Calculated properties

## Ag_5 cluster adsorbed on Cu(111), adsorption only, no surface reaction
DFT-PBEsol results
remark: the same calculation in r2SCAN+rVV10 missed its lab check
energy of the heaped or upright form less the flat-lying form: 0.48 eV

## cluster of 5 Ag atoms on the clean (100) surface of distorted cubic TaN, adsorption only, no surface reaction
DFT-PBEsol results
remark: the same calculation in r2SCAN+rVV10 missed its lab check; a larger cell may hold a lower, longer shape; a soft, vacancy-free slab, unlike the real crystal
energy of the heaped or upright form less the flat-lying form: 0.33 eV

## a 2-atom Mo cluster on monolayer MoS2, unreacted with the surface
DFT-PBEsol results
remark: the same calculation in r2SCAN+rVV10 missed its lab check; rests on an intact structure that is metastable against reacting with the surface
energy of the heaped or upright form less the flat-lying form: 0.40 eV

## 6-atom Au cluster on CH3-covered Si(111) with full coverage of one CH3 on each top-layer Si atom, adsorption only, no surface reaction
rev-vdW-DF2 results
remark: the same calculation in r2SCAN+rVV10 missed its lab check
energy of the heaped or upright form less the flat-lying form: 0.12 eV